DFT results

* KNaTiO3 in No. 15: DFT-HSE06 theoretical VBM–CBM gap 5.44 eV
* LaMnO4 in I41/amd: DFT-PBE theoretical direct gap Eg^dir 1.02 eV